DFT results

Compound; Space group; Functional; Remark; Result
BaTi2O5(10-1)/KZnF3(110) junction; -; r2SCAN+rVV10 with HSE06 band edges; -; "E_v(BaTi2O5) - E_v(KZnF3) 2.23 eV; E_c(BaTi2O5) - E_c(KZnF3) -0.576 eV"
TaN(10-11) (P-62m)/BeS(100), coincidence cell 2; -; r2SCAN+rVV10; -; "shortest interatomic distance across the interface 1.58 angstrom; interfacial dipole -0.400 eV"
Al(111)/LuRh2(110); -; r2SCAN+rVV10; -; "work per unit area to separate the interface into two free surfaces 3.98 J/m2; shortest interatomic distance across the interface 2.38 angstrom; contact potential difference (CPD) -0.155 eV"
Cu3Sn(100)/PtSe2(0001); -; r2SCAN+rVV10; -; "work per unit area to separate the interface into two free surfaces 0.757 J/m2; shortest interatomic distance across the interface 2.44 angstrom; contact potential difference (CPD) -0.236 eV"
TeO3(01-12)/cubic HfO2(110); -; r2SCAN+rVV10; -; "work per unit area to separate the interface into two free surfaces 1.19 J/m2; shortest interatomic distance across the interface 2.05 angstrom; interfacial dipole 2.65 eV"
W(110) contact to single-layer GaS; -; r2SCAN+rVV10; -; "work of adhesion W_adh for rigid separation 1.15 J/m2; height of the monolayer above the substrate surface 2.38 angstrom; contact work function 5.04 eV; VL shift on addition of the two-dimensional layer -0.781 eV"
TiFe6Ge6; P6/mmm; r²SCAN; -; heat of formation -0.15 eV per atom
NiSi deposited on GaP(110); -; r²SCAN; -; interfacial energy γ 1.41 J/m2
YPO4(110) with a Mo(100) overlayer; -; r2SCAN+rVV10 with HSE06 band edges; this method failed a lab check: a barrier's change between two metals on one substrate; "φ_Bn 2.65 eV; φ_Bp 5.22 eV"
K2Te(111)/rhombohedral Al2O3(0001) junction; -; r2SCAN+rVV10 with HSE06 band edges; -; "E_v(K2Te) - E_v(Al2O3) 2.74 eV; E_c(K2Te) - E_c(Al2O3) -2.68 eV"
P63/mmc GaS(0001) on F-43m InAs(110); -; r2SCAN+rVV10; -; "work per unit area to separate the interface into two free surfaces 0.202 J/m2; shortest interatomic distance across the interface 3.51 angstrom; interfacial dipole -0.0780 eV"
CF on PdSe2; -; r2SCAN+rVV10; -; "binding energy E_b 12.1 meV/Å²; vdW gap width 3.01 angstrom; interfacial dipole -0.0262 eV"
Mo gate electrode on HfO2; -; r2SCAN with HSE06 band edges; "a learned potential made the glass; doubtful"; φ_Bp 3.88 eV
Ta on CdZnTe2(110); -; r2SCAN with HSE06 band edges; "this method failed a lab check: a barrier's change between two contacts on one III–V crystal; this method failed a lab check: a barrier's change between two nitrides or other such compounds on Si or Ge"; "φ_Bn 0.392 eV; φ_Bp 1.08 eV"
TiSi deposited on GaSb(001); -; r²SCAN; -; interfacial energy γ 1.16 J/m2
CsO(011)/MoO3(100) junction; -; r2SCAN+rVV10 with HSE06 band edges; -; "E_v(CsO) - E_v(MoO3) 2.27 eV; E_c(CsO) - E_c(MoO3) 2.30 eV"
PdS(110)/Si(110) junction; -; r2SCAN+rVV10 with HSE06 band edges; -; "E_v(PdS) - E_v(Si) -0.505 eV; E_c(PdS) - E_c(Si) -0.739 eV"
CdSiAs2(110)/Si(111); -; r2SCAN+rVV10; -; shortest interatomic distance across the interface 2.34 angstrom
CaAgP(10-10) with a TaN(10-10) (P-6m2) overlayer; -; r2SCAN+rVV10 with HSE06 band edges; this method failed a lab check: a barrier's change between two metals on one substrate; "φ_Bn 0.255 eV; φ_Bp -0.113 eV"
Bi2O2Se(103)/SiS2(110); -; r2SCAN+rVV10; -; "work per unit area to separate the interface into two free surfaces 0.213 J/m2; shortest interatomic distance across the interface 2.77 angstrom; interfacial dipole 0.173 eV"
ZrSi2(001)/Gd3BiO3(20-1); -; r2SCAN+rVV10; -; "shortest interatomic distance across the interface 2.76 angstrom; interfacial dipole 0.267 eV"
hexagonal TiHf2; P63/mmc, hexagonal; r²SCAN; -; bulk modulus 100 GPa
AlN(11-20)/MgGeN2(010); -; r2SCAN+rVV10; -; "work per unit area to separate the interface into two free surfaces 4.42 J/m2; shortest interatomic distance across the interface 1.86 angstrom; interfacial dipole 0.322 eV"
Ba2OTe(001)/Si3Ge(110) [diamond structure (100)]; -; r2SCAN+rVV10; -; "work per unit area to separate the interface into two free surfaces 0.387 J/m2; shortest interatomic distance across the interface 2.72 angstrom; interfacial dipole -1.88 eV"